Computed values

monoclinic MoW3S2Se6 in Cm, no. 8, niobium-for-tungsten substitution (Nb(W)) (next to 6 Se), 1 out of 6
functional: PET-OMat-S+D3(BJ) (machine-learned potential)
ΔE_sub: -0.87 eV